formula & space group & case & theory & remark & result \\
\hline
fluorinated monoclinic HfO$_2$(001) with 7.6 × 10¹⁴ bridging F atoms/cm² & - & surface Hf atom (bonded to 5 O and 2 F, and to F of the adsorbate; 1.5 Å below the adsorbate-free surface's top heavy atom) beside intact adsorbed MoF6, 0.95 nm⁻² coverage & PBEsol ΔSCF on r2SCAN+rVV10 geometries & its lab check passed, but had no case like this; one of several forms of this termination; the surface is metastable, as it has a lower form; partly dissociated, with a bond stretched by over 18%; at best metastable, as a reacted form is lower; less sure for a transition metal in a compound & Hf 4f7/2 BE shift from the substrate signal 0.63 eV \\
zinc-blende ZnSe & - & substitutional silver impurity at the zinc site (Ag$_\text{Zn}$), lowest-energy structure taken separately for each charge & HSE06 & not checked against measurements & relaxation volume ΔV$_{rel}$ of the -1 charge state, Fermi energy at the valence band edge 7.3 Å3; defect relaxation volume in charge state -1 at E$_F$ = E$_{CBM}$ -4.3 Å3; strain derivative of the defect formation energy, dE_f/dε, for biaxial tension in the (001) plane, q = -1, E$_F$ at the VBM -24 meV/%; rate of change of formation energy with axial tensile strain, stress applied along [110] only, charge -1, electron chemical potential at the valence band maximum -12 meV/% \\
low-cristobalite SiO$_2$(101) (single-silanol coverage: 4.9 nm⁻²) & - & band of the bend of OH bonded to Si and Zr (mixed with the Si-O stretch of OH bonded to Si; one mode per cell) at the reacting site after the step Zr-O-H* + Hf(NMe2)4 → Zr-O-Hf(NMe2)3* + HNMe2 (earlier: ZrCl4 binds at O-H and loses Cl as HCl, then H2O replaces the grafted group's Cl with OH, releasing HCl (three times)), supercell cross-section 1.6 nm² & rev-vdW-DF2 & not checked against measurements; the product may have lower forms & per-cell infrared absorption intensity for light polarized normal to the surface 7.9 km/mol \\
2H-aluminium nitride & - & substitutional beryllium impurity at the aluminum site paired with hydrogen in an interstitial position (Be$_\text{Al}$–H$_\text{i}$), net magnetization 1 μB (q = -1), 0 μB (q = -2) & DD-r2SCAN + one-dimensional multiphonon theory with HSE06 coupling & one charge is never the lowest (negative U); the pair isn't bound at some charges; such values missed their lab check badly, and real capture can be far faster & direct nonradiative multiphonon electron capture cross section at T = 300 K, initial charge state -1 3.2e-19 cm² \\
zircon-type hafnium(IV) silicate & - & potassium in an interstitial position (K$_\text{i}$) & DD-RSH-CAM & this charge state isn't settled & nearest-neighbour K–O distance, charge state -3 2.17 angstrom \\
ordered Hf$_{0.5}$Zr$_{0.5}$O$_2$ & P$\bar{1}$ & substitutional strontium impurity at the hafnium site (Sr$_\text{Hf}$), ordered alloy, chemical potentials referenced to the elemental phases & HSE06 & a hybrid suits this metal reservoir poorly; not checked against measurements & midgap formation energy 4.94 eV; q minimizing the formation energy E$_f$(q) at E$_F$ = E$_g$/2 above the VBM -2 e; formation energy E$_f$ of the defect with charge 0 for a Fermi level at the top of the valence band 7.85 eV; formation energy E$_f$ of the defect with charge -2 for a Fermi level at the top of the valence band 10.39 eV \\
gaseous Me2S2 & - & name: dimethyl disulfide & binary-encounter-Bethe (BEB) theory on G0W0 levels//ωB97X-D3(BJ) & not checked against measurements & total electron-impact ionization cross section Q$_{ion}$(10 eV) 0.345 Å²; total electron-impact ionization cross section Q$_{ion}$(12 eV) 1.21 Å²; total electron-impact ionization cross section Q$_{ion}$(15 eV) 2.89 Å²; total electron-impact ionization cross section Q$_{ion}$(20 eV) 6.26 Å²; total electron-impact ionization cross section Q$_{ion}$(30 eV) 10.8 Å²; total electron-impact ionization cross section Q$_{ion}$(50 eV) 14.0 Å² \\
gaseous Cu(nacnac)(PF3) & - & name: (N,N'-dimethyl-2,4-pentanediiminato)(trifluorophosphine)copper & ωB97X-D3(BJ) & - & centre-to-ligand Cu–N distance 1.928 angstrom; distance between Cu and P 2.093 angstrom; θ(N–Cu–N) 102 deg; N–Cu–P valence angle 129 deg \\
DMAS on bare Ag(111) & - & 0.87 intact molecules per nm² & r2SCAN+rVV10 & - & adsorption-induced deformation energy of the surface 0.02 eV; deformation energy of the adsorbate 0.06 eV; adsorbate-surface interaction energy relative to the deformed fragments -0.90 eV; nonlocal correlation contribution to the adsorption energy (dispersion) -0.46 eV \\
h-BN & P63/mmc & C on N's site next to Mg on B's site, at the measured lattice, charge +1, spin 1/2, about Cs symmetry, nucleus: N with 3 B at 1.44 to 1.45 Å, 2.45 Å from the atom with the most spin, mean of 2 alike, the higher in isotropic coupling's size of 2 such & DD-PBE0 on HSE06 geometries & - & ¹⁴N isotropic hyperfine coupling constant 6.15 MHz; dipolar hyperfine coupling T of ¹⁴N (A∥ = A$_{iso}$ + 2T) 1.91 MHz; e²Qq/h (¹⁴N) 0.23 MHz; atomic spin population (Voronoi partitioning) 0.031 electrons \\
CH3CHO adsorbed on Al-terminated NiAl(100) & - & - & detailed balance with unit sticking on RPBE//rev-vdW-DF2 & the same calculation in rev-vdW-DF2 missed its lab check on binding energies & desorption rate constant at 200 °C, log10(k/s⁻¹) 1.3; desorption rate constant at 300 °C, log10(k/s⁻¹) 4.2; desorption rate constant at 400 °C, log10(k/s⁻¹) 6.2 \\
Langmuir–Hinshelwood step acac(a) + NH$_3$(a) → Hacac(a) + NH$_2$(a) over Ir(100) & - & Hacac: acetylacetone (enol), acac: acetylacetonate & harmonic transition-state theory on r2SCAN+rVV10//rev-vdW-DF2 & the same calculation in rev-vdW-DF2 missed its lab check on barriers & log₁₀(k$_1$/s⁻¹), forward step, per site with θ = 1 for each adsorbed reactant, T = 200 °C 1.5; log₁₀(k$_1$/s⁻¹), forward step, per site with θ = 1 for each adsorbed reactant, T = 300 °C 3.3; log₁₀(k$_1$/s⁻¹), forward step, per site with θ = 1 for each adsorbed reactant, T = 400 °C 4.6; log10 of the site-normalized backward rate constant in s⁻¹ at unit coverages, 300 °C 2.6 \\
Ge(111) whose top-layer Ge atoms each carry one H & - & etch step (*Ge)SiBr3 + H(g) → *Ge• + SiHBr3(g) (H• breaking the last Si-Ge back bond, from the Si side), 1.25 nm^2 surface supercell & HSE06-D3(BJ)//r2SCAN+rVV10 with a ωB97M-V cluster correction & not checked against measurements & ΔE$_{rxn}$ (separated reactants → separated products) -0.78 eV; final-state energy before desorption, relative to the separated reactants -1.30 eV; desorption energy of the gaseous reaction product 0.52 eV \\
tetragonal germanium(IV) oxide & - & substitutional technetium impurity at the germanium site (Tc$_\text{Ge}$), charge +2, spin 1/2, about D2h symmetry, nucleus: O with 3 Ge at 1.87 to 1.92 Å, 4.4 Å from the atom with the most spin, mean of 8 alike & HSE06 & - & isotropic part of the ¹⁷O hyperfine tensor -0.51 MHz; ¹⁷O dipolar hyperfine coupling T (A∥ = a$_{iso}$ + 2T) -0.45 MHz; oxygen-17 quadrupole coupling constant (QCC) 7.92 MHz; asymmetry parameter of the electric-field-gradient (EFG) tensor 0.06; atomic spin population (Voronoi partitioning) 0.002 electrons; site-projected net spin of p character (PAW sphere) 0.001 electrons \\
Si(100)-(2×1):H with one H per dimer atom & - & etch step Br2(g) → Br (on a further Si and a further Si) + Br (on a further Si), with the surface's Si-Si parted (the first reaction of Br2 near the Si-Si back bond of (*Si)2SiBr2; once the site has reacted with 1 HBr), supercell cross-section 1.18 nm² & r2SCAN+rVV10 & its k-points omit Γ, so the gap may be too wide & vacuum-aligned HOMO level of the starting slab -5.41 eV; LUMO level of the slab before the etch step (E$_{vac}$ = 0) -3.68 eV \\
the gas-phase ion-pair formation e⁻ + Mn(CF3)(CO)4 → Mn(CF3)(CO)3⁻ + CO⁺ + e⁻ & - & - & B2GP-PLYP-D3(BJ)//ωB97X-D3(BJ) & not checked against measurements; the double hybrid and the other functionals disagree; spin-contaminated & thermochemical threshold E$_{th}$(0 K) 14.25 eV \\